Simulation summary

Q: What does GW (G0W0 from r²SCAN) give for Te (P3121) (+1% uniaxial strain along [0001], other dimensions held)?
A: The calculated direct gap Eg,dir is 1.019 eV.
In the lab, unstrained Te (P3121) shows a band gap of 0.33 eV (0 K).

Q: What does HSE06 give for monoclinic Ga2AlB2P5 (Cm)?
A: The calculated direct gap Eg,dir is 1.169 eV and the hole eff. mass (directional harmonic avg.) is 0.379 m_0.

Q: What does HSE06 give for monoclinic Sr2Ca2Mg2AsP3 (Cm)?
A: The calculated Eg is 1.75 eV.

Q: What does HSE06 give for monoclinic Zr5V (C2/m)?
A: The average volume per atom is 21.6 Å3/atom.

Q: What does PBEsol give for tetragonal Li2GeN2 (I4/mmm) (remark: without LO-TO splitting)?
A: The maximum zone-center phonon frequency (no LO-TO splitting) is 949 cm-1.

Q: What does PBEsol give for tetragonal CuAlI4 (I-4)?
A: The bulk modulus B0 is 9 GPa.

Q: What does PBEsol give for CaMg5Sb4 (P-3m1) (remark: doubtful: the gap is so narrow that the bands may be inverted)?
A: The hole eff. mass (directional harmonic avg.) is 0.188 m_0.

Q: What does LDA (VWN) give for tetragonal AuPdCuSn (I-4m2)?
A: The DOS near EF (about ±0.2 eV) is 0.394 states/eV per atom and the mean Fermi velocity ⟨vF⟩ is 8.835 10⁵ m/s.